Simulation summary

crystal; space group; case; method; E_vac − E_VBM [eV]; expt.
(101) Ni8Cr2O11 surface; P-1; -; r²SCAN+U; 5.1; -
(10-2) Na2Tl5Ag3Mg2Hg2S14 surface; P2_1; -; r2SCAN; 5.6; -
(001) ZnGa4SnSi3O15 surface; P2_1/m; -; r2SCAN; 8.1; -
molybdic anhydride (MoO3); Pmc2_1; (210) face; r2SCAN; 8.9; MoO3 (Pnma): ionisation energy = 9.5 eV